DFT results

formula  symmetry  theory  remark  result
LiCdSbF6  P312, No. 149  r2SCAN  -  hole eff. mass (ab plane) 1.5 m_0; c-axis hole mass mh,c 1.2 m_0
CaYZn  I4mm, No. 107  r2SCAN  -  average Ca Bader charge 1.21 e; average Y Bader charge 0.65 e; average Zn Bader charge -1.86 e
K3CeY3Te8  R-3m, No. 166  r2SCAN+rVV10  -  mean Bader basin volume V_Bader of K 22.6 Å3; mean Bader basin volume V_Bader of Ce 21.3 Å3; mean Bader basin volume V_Bader of Y 16.5 Å3; mean Bader basin volume V_Bader of Te 51.2 Å3
ZrCrPt6  P4/mmm, No. 123  r2SCAN  -  fractional change in magnetic moment per fractional change in volume 0.48; bulk modulus 235 GPa
Ba3Ag4  C2/m, No. 12  r2SCAN  -  Ba 5p PDOS per atom integrated over occupied states 6.0; centroid of the occupied Ba 5p PDOS (EF = 0) -14.39 eV; Ag 4d PDOS per atom integrated over occupied states 9.9; centroid of the occupied Ag 4d PDOS (EF = 0) -4.90 eV
Rb3Sm2TmTe6  C2/m  HSE06  4f levels left out  calculated smallest direct gap 2.55 eV
Sc3HfAl8  R3m  r2SCAN  -  ε″ (interband, 0.5 eV) 36; ε″ (interband, 0.75 eV) 25; ε″ (interband, 1 eV) 27; ε″ (interband, 1.25 eV) 31; ε″ (interband, 1.5 eV) 40; ε″ (interband, 2 eV) 38
U2VS6  P2_1/c, No. 14  r2SCAN  -  orbital-resolved DOS at EF for U 6d (eV⁻¹ per U atom) 0.051; orbital-resolved DOS at EF for U 5f (eV⁻¹ per U atom) 1.25; orbital-resolved DOS at EF for V 3d (eV⁻¹ per V atom) 0.96; orbital-resolved DOS at EF for S 3p (eV⁻¹ per S atom) 0.11
Fe5Pd5Pt2  C2/m, No. 12  r2SCAN  -  V/N 14.1 Å³ per atom
YZrAs2  P4/mmm, No. 123  r2SCAN  -  mean Bader basin volume V_Bader of Y 14.6 Å3; mean Bader basin volume V_Bader of Zr 15.5 Å3; mean Bader basin volume V_Bader of As 29.4 Å3
Bi3HfNbO9  P2_1, No. 4  r2SCAN  -  elastic tensor component C44 49.9 GPa; elastic tensor component C55 60.2 GPa; elastic tensor component C66 68.2 GPa; elastic tensor component C15 -2.2 GPa; elastic tensor component C25 0.0 GPa; elastic tensor component C35 -5.3 GPa
BaTiOF4  Pbcm, No. 57  GW (G0W0 from r2SCAN)  -  calculated VBM–CBM gap 6.22 eV
C8H7F3O6PbS  P-1, No. 2  r2SCAN+rVV10 shifted to the HSE06 gap  -  n(589 nm) at 38° from the b axis 1.58; refractive index at 589 nm for light polarized at 27° to a 1.93; refractive index n for 589 nm light polarised at 30° to the c axis 2.12
Sr3Cu2Ga4  C2/m, No. 12  r2SCAN  -  B0 48 GPa
RuTeSe  P2_1/c, No. 14  r2SCAN  -  energy above hull (E_hull) 22 meV per atom; cohesion energy 4.14 eV per atom; crystallographic density Dx 8.21 g/cm^3; SOC-corrected formation energy -0.433 eV per atom
C5H5O3N  P-1, No. 2  r2SCAN+rVV10  -  electron effective mass m* 5.00 m_0
Tb3SbO7  Cmcm  r2SCAN  4f levels left out  calculated VBM–CBM gap 3.67 eV
NiInNbSe3  P2_1/m, No. 11  HSE06  -  calculated VBM–CBM gap 0.06 eV
AgBi2VO6  R3, No. 146  HSE06  -  calculated VBM–CBM gap 2.66 eV
FePd6Zn5  C2/m, No. 12  r2SCAN  -  formation energy from the elements -0.50 eV per atom
Ba2Ag2AsP  P-6m2, No. 187  r2SCAN+rVV10 shifted to the HSE06 gap  -  calculated absorption onset relative to the band gap 0.15 eV; energy at which direct absorption first reaches 10 per micrometre 1.99 eV; direct absorption coefficient at 589 nm 14 per μm; theoretical maximum power conversion efficiency of a 0.5 μm thick solar cell from direct absorption 22.9 %
BaRhSn3  I4mm, No. 107  r2SCAN  -  ε1 at 633 nm 0.07; absorptive part ε2 of the complex permittivity for 633 nm light 14
TlH2AsO4  Fdd2, No. 43  r2SCAN shifted to the HSE06 gap  -  n∞ 1.77; ε∞ 3.14; index of refraction n for 589 nm light 1.80; double refraction at long wavelengths 0.034; birefringence Δn at 589 nm 0.035; V-number 33
NiInCr4S8  F-43m, No. 216  r2SCAN with spin–orbit coupling  -  μ_orb of Ni (spins ∥ c) 0.092 μB; μ_orb of Cr (spins ∥ c) -0.019 μB; μ_orb of Ni (spins ∥ a) 0.050 μB; μ_orb of Cr (spins ∥ a) -0.017 μB